* amorphous InGaZnO<sub>4</sub> with an O vacancy, quenched at a rate of 3 K/ps, mean value over samples: DFT-r2SCAN (remark: a learned potential made the glass; not checked against measurements; the RPA puts such levels lower in energy; some of its traps are shallow in r2SCAN, and may ionise in a larger cell) E<sub>C</sub> − ε(+2/0) with each charge state at its lowest-energy site -0.40 eV